{"formula": "thermal ALD, Ni(CH2CHCH2)Cp/O2/H2, Ni on Ni(111)", "case": "doses: 10 Pa for 2 s then 100 Pa for 10 s then 100 Pa for 10 s, with 5 s purges", "xc": "a mean-field microkinetic model on rev-vdW-DF2 (worse than guessing on published processes)", "remark": "this model missed its lab check; may miss an oxide, with no Hubbard U; the model has no sink for the precursor's carbon, so any that stays limits growth; self-limited growth, with solid C favoured", "net Ni gain per ALD cycle at a substrate temperature of 100 °C [atoms/nm²]": 1.5, "net Ni gain per ALD cycle at a substrate temperature of 200 °C [atoms/nm²]": 1.8}
{"formula": "NiSi thermal ALD (Ni(Me-amd)2/purge/SiH2I2/purge) on NiSi(111) with mixed Ni/Si termination", "case": "doses: 10 Pa for 2 s then 100 Pa for 10 s, with 5 s purges, Me-amd: N,N'-dimethylacetamidinate", "xc": "a mean-field microkinetic model on optB88-vdW//rev-vdW-DF2 (worse than guessing on published processes)", "remark": "this model missed its lab check; growth from the precursor alone may be false; the precursor already loosens a ligand as it lands; the model has no sink for the precursor's carbon, so any that stays limits growth; self-limited growth, off the film's composition, with solid C favoured; growth that counts as self-limited may still rise with the dose", "net Ni gain per ALD cycle at a substrate temperature of 300 °C [atoms/nm²]": 23, "net Si gain per ALD cycle at a substrate temperature of 300 °C [atoms/nm²]": 0.075}